DFT results

DFT (PBEsol) gives the (221) Re3Co surface in Pm-3n (no spin) a specific surface energy of 3.33 J/m^2.